DFT results

crystal; symmetry; case; functional; effective mass of electrons [m₀]
Sr₂CaHf₃O₉ (strontium calcium hafnium oxide); P4/mmm; external pressure of 4.5 GPa; LDA; 0.45
NaLi3H8N4; C2; -; r2SCAN; 0.53